compound	functional	hole mass (harmonic mean over directions) [m_e]
CdI2-type SiS2	r2SCAN+rVV10	0.490